Simulation summary

When the point defect Re_{In} in GaInO₄Zn (R3m) (ordered host, defect charge +1, spin moment 3 μB per defect, carrier scattering of phonons omitted, direction-averaged) is calculated with PBEsol (partly with r2SCAN force constants) + T-matrix and Boltzmann transport (remark: the same calculation in r2SCAN missed its lab check on dopants that give free carriers; the defect's scattering is probably a little low; leaves out scattering by the defect's spin or reorientation; the real, disordered material conducts heat much less well), the κL at 300 K with 1 × 10¹⁷ defects/cm³ is 22.7 W/(m K), the κ_lat(300 K) at a defect concentration of 1×10¹⁸ cm⁻³ is 22.7 W/(m K), the phonon thermal conductivity at 300 K and a defect density of 1 × 10¹⁹ cm⁻³ is 22.6 W/(m K), the lattice contribution to the thermal conductivity at 300 K with 1 × 10²⁰ defects per cm³ is 21.2 W/(m K) and the κL at 300 K with 1 × 10²¹ defects/cm³ is 15.5 W/(m K).

When the point defect Ag_{Si} in 4H-CSi (4H structure, defect on Si_h with net charge -1 and 2 unpaired electrons, carrier scattering not included, 1e20 defects per cm³) is calculated with r2SCAN + T-matrix and Boltzmann transport (remark: this method missed its lab check on dopants that give free carriers; the defect's scattering is probably a little low; leaves out scattering by the defect's spin or reorientation; may not be converged in the phonon mesh; rough, as its electronic state depends on the k-points; the force constants are rough; sensitive to a small gap between the defect's levels), the κ_lat perpendicular to c at 300 K is 113 W/(m K) and the lattice contribution to the thermal conductivity in the c direction at 300 K is 104 W/(m K).

We ran HSE06 (partly with r2SCAN force constants) + T-matrix and Boltzmann transport on the point defect As_{O} in corundum-type Ga₂O₃ (defect charge +5, off-center As resembling an interstitial next to a vacancy, scattering by free carriers excluded, mean over crystal directions) (remark: the same calculation in r2SCAN missed its lab check on dopants that give free carriers; the defect's scattering is probably a little low; rough, as it's largely extrapolated to long waves; rough, as a distortion around the defect is nearly unstable) and found that its κL at 300 K with 1 × 10²¹ defects/cm³ is 3.06 W/(m K).